First-principles data

According to HSE06 hybrid DFT, interstitial O near the interfaces of HfO₂ over SiO₂ on Si(110) (3.5 Å into the amorphous HfO2 from interface 3, the second interface of SiO2 with HfO2, bonded to 1 Hf + 1 Si at charge 0, bonded to 2 Hf + 1 Si at charge -2) (remark: one site in one model; the defect moves or rebonds away from this site) has a net spin moment, q = 0 of 0.00 μ_B, a length of the shortest bond formed by the O atom, with Si, charge state 0 of 1.621 Å and an IAO partial charge on O (charge state 0) of -0.83 e. According to HSE06 hybrid DFT, near-interface N_O plus H in an a-SiO₂/a-InGaZnO₄ stack (1.3 Å into the amorphous SiO2 from interface 1) (remark: one site in one model; the passivant doesn't stay bonded at the defect) has a net spin moment, q = +1 of 1 μ_B and a maximum on-site spin moment from Hirshfeld partitioning, on N, charge state +1 of 0.74 μ_B. At the HSE06 hybrid DFT level, a regular Si–Si bond carrying 2 additional H atoms, near the SiO₂/Si-strained Si₀.₇₅Ge₀.₂₅(001) interface (1.5 Å into the Si0.75Ge0.25 from interface 1) (remark: one site in one model; its depth differs with its charge) shows a net spin moment, q = 0 of 0.00 μ_B. According to HSE06+D3(BJ), an O dangling bond (backed by three Hf) with added H near the interface of amorphous HfO2 on monolayer WS2 (1.9 Å into the amorphous HfO2 from interface 1) (remark: one site in one model) has a net spin moment, q = 0 of 0.00 μ_B. At the HSE06 hybrid DFT level, H interstitial close to the Si(001)/Al₂O₃ interface (0.0 Å into the amorphous Al2O3 from interface 2, the lower (001) face of Si against Al2O3, bonded to 1 Si at charge +1, bonded to 1 Si at charge -1) (remark: one site in one model; its rebonding leaves an atom further out short of a bond) shows a net spin moment, q = 0 of 1 μ_B, a length of the shortest bond formed by the H atom, with Si, charge state 0 of 1.483 Å, an IAO partial charge on H (charge state 0) of -0.07 e and a maximum on-site spin moment from Hirshfeld partitioning, on Si, charge state 0 of 0.43 μ_B. According to HSE06 hybrid DFT, interstitial O near the interface of SiO₂ on the polar faces of GaN (0.2 Å into the GaN from interface 1, the Ga face, (0001), of GaN against SiO2, bonded to 4 Ga at charge +2, bonded to 3 Ga at charge -2) (remark: one site in one model; the defect moves or rebonds away from this site; its depth differs with its charge) has a net spin moment, q = +2 of 2 μ_B, a length of the shortest bond formed by the O atom, with Ga, charge state +2 of 1.930 Å, an IAO partial charge on O (charge state +2) of -0.70 e and a maximum on-site spin moment from Hirshfeld partitioning, on N, charge state +2 of 0.78 μ_B. At the HSE06 hybrid DFT level, Zn on Hf's site near the interface of amorphous HfO2 on amorphous InGaZnO4 (1.3 Å into the amorphous HfO2 from interface 2, at a site bonded to 6 O) (remark: one site in one model) shows a net spin moment, q = +1 of 1 μ_B, a length of the shortest bond formed by the Zn atom, with O, charge state +1 of 1.975 Å, an IAO partial charge on Zn (charge state +1) of 1.51 e and a maximum on-site spin moment from Hirshfeld partitioning, on O, charge state +1 of 0.56 μ_B. According to HSE06 hybrid DFT, an Si-for-Ga substitution at a Ga dangling bond with three N back-bonds near the interface of Si₃N₄ on polar Al₀.₂₅Ga₀.₇₅N surfaces (0.6 Å into the Al0.25Ga0.75N from interface 1, the metal face, (0001), of Al0.25Ga0.75N against Si3N4) (remark: one site in one model) has a net spin moment, q = 0 of 0.00 μ_B, a length of the shortest bond formed by the Si atom, with N, charge state 0 of 1.870 Å and an IAO partial charge on Si (charge state 0) of 0.77 e. According to HSE06 hybrid DFT, oxygen at an interstitial site near the junction of monoclinic-phase HfO₂(001) and amorphous SiO₂ (0.1 Å into the amorphous SiO2 from interface 2, bonded to 2 Si at charge 0, bonded to 2 Si at charge -2) (remark: one site in one model; the defect moves or rebonds away from this site; its depth differs with its charge) has a net spin moment, q = -1 of 1 μ_B, a length of the shortest bond formed by the O atom, with Si, charge state -1 of 1.607 Å, an IAO partial charge on O (charge state -1) of -0.91 e and a maximum on-site spin moment from Hirshfeld partitioning, on O, charge state -1 of 0.89 μ_B. At the HSE06 hybrid DFT level, a near-interface V_Si at SiO₂/relaxed Si₀.₅Ge₀.₅(001) (3.3 Å into the Si0.5Ge0.5 from interface 2, at a site bonded to 2 Ge + 2 Si) (remark: one site in one model) shows a net spin moment, q = -2 of 0.00 μ_B and a d_min(Ge–Ge) across the vacancy, q = -2 of 2.69 Å. At the HSE06 hybrid DFT level, C on Si's site with added H near the interface of nitrided SiO2 on 4H-SiC(11-20) (0.9 Å into the 4H-SiC from interface 1) (remark: one site in one model) shows a net spin moment, q = -1 of 0.00 μ_B. At the HSE06 hybrid DFT level, oxygen vacancy near the interface of (110)-oriented In₀.₅Ga₀.₅As with Al₂O₃ (4.2 Å into the amorphous Al2O3 from interface 2, the lower (110) face of In0.5Ga0.5As against Al2O3, at a site bonded to 3 Al) (remark: one site in one model) shows a net spin moment, q = 0 of 0.00 μ_B and a d_min(Al–Al) across the vacancy, q = 0 of 2.69 Å. At the HSE06 hybrid DFT level, the N_Si–H complex near the Si(001)/HfO₂ interface (1.8 Å into the Si from interface 1, the upper (001) face of Si against HfO2) (remark: one site in one model; the passivant doesn't stay bonded at the defect) shows a net spin moment, q = -1 of 1 μ_B and a maximum on-site spin moment from Hirshfeld partitioning, on Si, charge state -1 of 0.50 μ_B. According to HSE06 hybrid DFT, a vacant O site with 2 N occupying 2 adjacent O sites, near the amorphous Al₂O₃/amorphous InGaZnO₄ interface (0.2 Å into the amorphous InGaZnO4 from interface 1) (remark: one site in one model; involves a charge at which two N have bonded as N2 or its anion; the defect moves or rebonds away from this site; its depth differs with its charge) has a net spin moment, q = +5 of 1 μ_B and a maximum on-site spin moment from Hirshfeld partitioning, on N, charge state +5 of 0.40 μ_B. According to HSE06 hybrid DFT, an in-plane C_Se–C_Se neighbour pair in unsupported monolayer 2H-WSe₂ (remark: such sites, shapes and spins missed their lab check) has a spin magnetic moment per supercell, charge state +1 of 1 μ_B, a spin magnetic moment per supercell, charge state 0 of 0.0 μ_B, a spin magnetic moment per supercell, charge state -1 of 1 μ_B and a spin magnetic moment per supercell, charge state -2 of 0.0 μ_B. According to HSE06 hybrid DFT, an In dangling bond (backed by two P and one O) with Si in place of the In near the interface of Al2O3 on In-terminated InP(001) (0.4 Å into the InP from interface 1, the upper cation-terminated (001) face of InP against Al2O3) (remark: one site in one model; the defect moves or rebonds away from this site) has a net spin moment, q = +2 of 0.00 μ_B, a length of the shortest bond formed by the Si atom, with O, charge state +2 of 1.585 Å and an IAO partial charge on Si (charge state +2) of 1.00 e. At the HSE06 hybrid DFT level, the S-decorated V_O near the interface between amorphous Al₂O₃ and the (2̄01) face of β-Ga₂O₃ (1.1 Å into the amorphous Al2O3 from interface 1) (remark: one site in one model) shows a net spin moment, q = +3 of 1 μ_B, a length of the shortest bond formed by the S atom, with O, charge state +3 of 1.544 Å, an IAO partial charge on S (charge state +3) of 0.67 e and a maximum on-site spin moment from Hirshfeld partitioning, on S, charge state +3 of 0.53 μ_B. At the HSE06 hybrid DFT level, an In dangling bond (backed by two As and two O) with Si in place of the In near the interface of Al2O3 on In-terminated InAs(001) (1.0 Å into the InAs from interface 1, the upper cation-terminated (001) face of InAs against Al2O3) (remark: one site in one model) shows a net spin moment, q = +1 of 1 μ_B, a length of the shortest bond formed by the Si atom, with O, charge state +1 of 1.718 Å, an IAO partial charge on Si (charge state +1) of 0.90 e and a maximum on-site spin moment from Hirshfeld partitioning, on Si, charge state +1 of 0.30 μ_B. At the HSE06+D3(BJ) level, a Se vacancy with added 2 H near the interface of amorphous Al2O3 on monolayer WSe2 (1.6 Å into the monolayer WSe2 from interface 1) (remark: one site in one model) shows a net spin moment, q = 0 of 0.00 μ_B. According to RPBE-D3(0) on r²SCAN+rVV10 geometries, one N atom on free-standing monolayer h-BN with a six-atom hole (one ring) whose 6 rim atoms each carry one H (at the transition state for passing through) (remark: changing places with one of the sheet's atoms may be far easier) has a total spin moment Ms of 3 μ_B.